DFT results

compound; symmetry; theory; remark; net spin moment [μB/atom]
intermetallic Ba2CuAu; P63/mmc; r2SCAN meta-GGA; -; 0.00
magnesium zirconium hydride MgZr2H6; P-3m1; DFT (PBEsol); -; 0.00
CuMgO2; Cmme; r2SCAN+U; -; 0.00
Ga4SiSe4; I-4; HSEsol; -; 0.00
HfNb2VC3N; P4/mmm; r2SCAN meta-GGA; -; 0.00
sodium praseodymium tin sulfide NaPrSnS3; P3m1; r2SCAN+rVV10; 4f moments left out; 0.00
calcium cobalt boride CaCo2B6; Immm; r2SCAN meta-GGA; -; 0.00
CuGaGe2P4; Pc; r2SCAN+rVV10; -; 0.00
yttrium indium nitride YIn7N8; P3m1; r2SCAN+rVV10; -; 0.00
rubidium thallium oxide RbTlO2; R-3m; r2SCAN meta-GGA; -; 0.00
manganese titanium oxide Mn3TiO8; P-1; r2SCAN+U; the magnetic order is undecided; 0.58
LiFe2Ga2RhO8; P43212; r2SCAN+U; -; 0.00